| formula | symmetry | system | method | remark | LTC at room temperature with a 20 nm boundary MFP [W/m·K] | LTC at room temperature with a 100 nm boundary MFP [W/m·K] | LTC at room temperature with a 1000 nm boundary MFP [W/m·K] |
|---|---|---|---|---|---|---|---|
| 4H-SiC | P6_3mc | substitutional vanadium impurity at the Si site, polytype 4H, cubic (k) Si site, charge state +1, N_def = 1E20 cm^-3, direction-averaged, carrier scattering of phonons omitted | r2SCAN + T-matrix and Boltzmann transport | this method missed its lab check on dopants that give free carriers; the defect's scattering is probably a little low | 26.0 | 58.3 | 120 |